Sb3 supported on 4H-SiC(0001) with one H bonded to every surface Si atom (unreacted with the surface) was studied in rev-vdW-DF2 (remark: the same calculation in r2SCAN+rVV10 missed its lab check), where its heaped or upright minus flat-lying energy difference equals 0.03 eV.
Within DD-r2SCAN, magnesium incorporated on the hafnium sublattice next to an oxygen vacancy in monoclinic hafnium dioxide in P2₁/c, #14 (O site with Hf coordination number 3 and average bond distance 2.08 Å, supercell moment 1 μB for charge +1, 0 μB for charge 0) (remark: one charge is never the lowest (negative U); such values missed their lab check) is found to have a vertical optical emission energy, conduction band to defect, charge +1 before capture of 3.75 eV.
Si diffusion along the Σ11 (113)[1-10] symmetric tilt grain boundary in fcc Ir was studied in RPBE (remark: the same calculation in r2SCAN missed its lab check), where its substitutional Si energy relative to the most stable Si site there equals 0.00 eV and its energy of substitutional Si paired with an Ir-site vacancy, relative to the lowest-energy Si state there equals 1.12 eV.
Within hybrid DFT (HSE06), an O vacancy with added F near the interface of amorphous HfO2 on amorphous SiO2 (5.5 Å into the amorphous SiO2 from interface 1) (remark: one site in one model; shallow levels aren't counted) is found to have an equilibrium charge state for EF = E_VBM of a-HfO₂ of 1 e and a q at EF = E_CBM of amorphous HfO₂ of -1 e.
Within optB88-vdW on rev-vdW-DF2 geometries, an ordered monolayer of the phosphonic acid C10H6F17O3P (R-PO(OH)2 → RPO3H* + ½ H2, R = 1H,1H,2H,2H-perfluorodecyl) on unpassivated θ-TaN(0001), Ta-terminated (1-molecule cell, 2.69 molecules/nm²) (remark: this kind of calculation missed its lab check; such changes were mostly too negative; noisy by about 0.05 eV; a packing that reacted further is lower, so the layer may not last) is found to have a work function change upon coating of -1.86 eV.
Platinum incorporated on the tungsten sublattice in tungstic oxide (WO₃) in P2₁/c, #14 (Δμi = 0 for all elements, relative to the elemental phases) was studied in rev-vdW-DF2 with HSE06 band edges (remark: not checked against measurements), where its ΔHf (EF = E_VBM + Eg/2) equals 9.24 eV and its favored charge state for the Fermi level at the gap center equals -2 e.
The vacancy next to a fluorine interstitial defect in diamond-cubic germanium in Fd3̄m, #227 (at the measured lattice, charge -1, spin 1, about Cs symmetry, nucleus: Ge with 4 Ge at 2.45 to 2.50 Å, 2.5 Å from the atom with the most spin, mean of 2 alike) was studied in r2SCAN on HSE06 geometries (remark: the ground state is unsure; probably depends on the cell's size), where its local spin population from Voronoi analysis equals 0.040 electrons.
the reaction CH3OH* → CH2OH* + H* on Mo(110) precovered with 4.5 N(CH3)2 per nm² (1.12 nm² cell) was studied in harmonic transition-state theory on RPBE//rev-vdW-DF2 (remark: the layer rearranges into a higher form than its reference, and a lower one may exist; the reactant is unbound in this method, so this means little), where its lg(k_fwd/s⁻¹) at 200 °C equals 2.8, its lg(k_fwd/s⁻¹) at 300 °C equals 4.4 and its lg(k_fwd/s⁻¹) at 400 °C equals 5.5.
Zn on Al's site next to interstitial H in α-Al2O3 in R-3c (charge +2, spin 1, about C1 symmetry, nucleus: Al with 6 O at 1.83 to 2.02 Å, 2.0 Å from the atom with the most spin) was studied in r2SCAN on HSE06 geometries (remark: the isotropic part lacks core polarization), where its isotropic component of the aluminum-27 hyperfine interaction equals -12.0 MHz and its ²⁷Al dipolar hyperfine coupling b (A∥ = a_iso + 2b) equals -0.39 MHz.
Within LAK ΔSCF on r2SCAN geometries, an In atom (with a share of the trapped electrons; neighbours O at 2.09, 2.11 and 2.25 Å; nearest metal Zn at 2.56 Å; 2.18 Å from the defect) at an O vacancy holding one H (charge -1; as H on metal; the missing O was bonded to 2 In, 1 Ga and 1 Zn; nearest metals Ga at 2.1 Å, In at 2.2 Å, Zn at 2.2 Å, In at 2.4 Å and Zn at 3.2 Å) in amorphous In-Ga-Zn-O (In:Ga:Zn = 1:3:2) (remark: not checked against measurements; a learned potential made the glass; it may ionize in a larger cell; metals trap two of the electrons, and in HSE06 such forms are almost never as stable as charge +1; without the cell's charged background, about 0.2 eV higher per unit of positive charge) is found to have a ΔBE(In 3d) relative to the In mean in the defect-free film of -0.91 eV.
Within DFT (PBEsol), the band of the torsion of OH bonded to Si (the 3rd highest in wavenumber of 3 such; one mode per cell) at the reacting site after the step Si-O-H* + HfCl4 → Si-O-HfCl3* + HCl (earlier: SiCl4 binds at O-H and loses Cl as HCl, then H2O replaces the grafted group's Cl with OH, releasing HCl (three times)) on α-cristobalite SiO2(101) with 4.9 single silanols per nm² (1.6 nm² cell) (remark: not checked against measurements; the product may have lower forms; less sure, as it couples to atoms that were held; rough, from few k-points) is found to have an infrared intensity per cell, sum of the two in-plane polarizations of 64 km/mol.
Within r2SCAN+rVV10, the reaction Hf(PEt3)* + 4 F* → Hf vacancy + HfF4(PEt3)(g) at a top Hf atom (originally bonded to 6 F; already out on the surface, 6.3 Å from its lattice site) on fluorinated monoclinic HfO2(-111), with 18.3 F per nm² (in a rebuilt form of the surface, 1.31 nm² cell) (remark: not checked against measurements; the surface has many rebuilt forms, and lower ones may exist; the surface is metastable, as it has a lower form) is found to have an E_des(etch product) of 3.65 eV.
an O vacancy near the interface of amorphous La2O3 on amorphous HfO2 (5.7 Å into the amorphous La2O3 from interface 1, at a site bonded to 4 La) was studied in HISS (remark: one site in one model; the glass itself may hold the carrier; includes a wider rearrangement of the stack; not converged with the cell's size; the same calculation in HSE06 missed its lab check), where its thermodynamic transition level ε(-1/-2) relative to the valence band maximum of amorphous La₂O₃ equals 5.00 eV.
Within r2SCAN molecular dynamics, the B PKA in boron nitride (BN) in F4̄3m, #216 (primary knock-on atom with 4 bonds to N, initial velocity along [0.27 -0.77 1], 48° from head-on with a bonded neighbor, aimed 0.6 Å wide of the B atom 2.5 Å ahead, 184-atom system at 0 K) is found to have a highest kinetic energy reached by any atom except the primary knock-on atom after a recoil of 11.9 eV of 1.6 eV, a highest kinetic energy reached by any atom except the primary knock-on atom after a recoil of 14.3 eV of 1.6 eV, a highest kinetic energy reached by any atom except the primary knock-on atom after a recoil of 17.2 eV of 1.8 eV, a highest kinetic energy reached by any atom except the primary knock-on atom after a recoil of 20.6 eV of 4.1 eV, a highest kinetic energy reached by any atom except the primary knock-on atom after a recoil of 24.8 eV of 2.2 eV and a highest kinetic energy reached by any atom except the primary knock-on atom after a recoil of 27.1 eV of 5.0 eV.
Within r2SCAN+rVV10, originally adsorbate-free Si(100) with buckled dimer rows in p(2×2) order, with 13.5 F nm⁻² added by adsorption (1.18 nm² surface cell) (remark: a rebuilt layer, which a real surface needn't reach) is found to have an average Bader atomic charge before the modification, for lifted surface Si bonded to 3 of the added F of -0.35 e and a post-modification mean Bader charge, lifted surface Si bonded to 3 added F of 2.57 e.
Pt on Ti's site in rutile TiO2 in P42/mnm (charge 0, atom: O with 2 Ti at 1.95 to 1.96 Å and 1 Pt at 1.98 Å, 2.0 Å from the defect) was studied in PBEsol ΔSCF on r2SCAN geometries (remark: such values missed their lab check), where its O 1s binding energy shift with respect to the pristine bulk equals 0.42 eV.
Nickel incorporated on the zirconium sublattice in zirconium disilicide (ZrSi₂) in Cmcm, #63 was studied in PBEsol on r2SCAN geometries (remark: not checked against measurements), where its dissolution energy of Ni with elemental bulk Ni and Zr as reference states equals 2.88 eV.
Within ωB97M-V/SMD//B3LYP-D4, the aqueous cleavage of the Si-N bond of SiF3-N(CH3)SiH3 (a cluster model of SiCN) by HF2⁻ (3 further explicit waters, etchant at 1 mol/L, associative path) (remark: this method missed its lab check; ωB97M-V's Si-N barriers are far below those from measured etch rates) is found to have a ΔG‡(25 °C, largest rise from reactants or any earlier minimum) of 28.2 kJ/mol, a log₁₀(k_TST/s⁻¹) per bond (25 °C, [etchant] = 1 M) of 7.9 and a log k2 (Eyring, per bond, k2 in M⁻¹ s⁻¹, 25 °C, infinite dilution) of 7.9.
the reaction Al(CH3CH(CH2)CH3)3* → Al(CH3CH(CH2)CH3)2* + CH3CH(CH2)CH3* on Al-terminated RuAl(100) precovered with 1.9 tmm per nm² (1.61 nm² cell, tmm: trimethylenemethane) was studied in harmonic transition-state theory on optB88-vdW//rev-vdW-DF2 (remark: the same calculation in rev-vdW-DF2 missed its lab check on clean surfaces' barriers; any barrier to entering the layer is left out; may be too fast, as any rise to the separated fragments isn't counted), where its log10 of the reactive uptake coefficient at 300 °C, excluding site blocking by the layer equals -3.5.
Within LAK on r2SCAN geometries, an O atom (bonded to 4 Zn; 2.91 Å from the defect) at an O vacancy holding one H (charge -1; as H on metal; the missing O was bonded to 1 In and 3 Zn; nearest metals Zn at 1.6 Å, Zn at 1.9 Å, In at 2.1 Å, Zn at 2.5 Å and Zn at 3.1 Å) in amorphous In-Zn oxide (In:Zn = 1:5) (remark: such values missed their lab check; a learned potential made the glass; it may ionize in a larger cell; metals trap two of the electrons, and in HSE06 such forms are almost never as stable as charge +1; the sign means little, as η is near 1) is found to have a ¹⁷O QCC (C_Q) of -2.22 MHz.
the gas-phase ligand exchange Rh(acac)(cod) + SiH₂I₂ → Rh(cod)I + SiH₂IOC(CH₃)(CHC(CH₃)(O)) (acac: acetylacetonate, cod: 1,5-cyclooctadiene) was studied in PBE0-D3(BJ)//ωB97X-D3(BJ) (remark: not checked against measurements), where its ΔH_rxn at 298 K equals 22.0 kJ/mol.
The reaction HBr(g) → HBr(surface, split or whole) on otherwise clean (101̄0) surface of β-Si₃N₄ at an adsorbed HBr coverage of 3.0 nm⁻² (1.32 nm² surface cell) was studied in rev-vdW-DF2//r2SCAN+rVV10 (remark: not checked against measurements; a rebuilt layer, which a real surface needn't reach), where its ΔEr averaged over coverage from 0 to this value equals -3.95 eV and its mean energy of reaction for raising the coverage from 2.3 per nm² to this value equals -3.55 eV.
the transition state for diffusion of F into the Ru(0001) surface (the most weakly bound atom of an adsorbed layer of 5.2 F atoms/nm² (3 per cell), with the others left on the surface, between its most stable site on the surface and that 2.15 to 4.3 Å deep) was studied in rev-vdW-DF2 (remark: the saddle leads to a state with a displaced host atom; the saddle leads to a state with another adatom moved), where its signed vertical distance of F above the clean slab's top atoms equals -1.29 Å, its closest fluorine–ruthenium contact distance equals 1.96 Å, its minimum separation between this F and the remaining F adatoms equals 3.82 Å and its q_Bader(F) equals -0.69 e.
Within hybrid DFT (HSE06), magnesium incorporated on the gallium sublattice next to zinc incorporated on the gallium sublattice in wurtzite gallium mononitride (charge -1, spin 1/2, about C1 symmetry, nucleus: Ga with 4 N at 1.93 to 1.95 Å, 3.64 Å from the atom with the most spin) is found to have a nuclear quadrupole coupling constant (NQCC) of gallium-69 of -5.37 MHz, an EFG asymmetry parameter η of 0.09, a local spin population from Voronoi analysis of -0.002 electrons, an integrated s spin density inside the atomic PAW sphere of -0.001 electrons, a p-projected spin magnetization within the atom's PAW sphere of -0.002 electrons and a d-orbital spin population in the atom's PAW sphere of 0.001 electrons.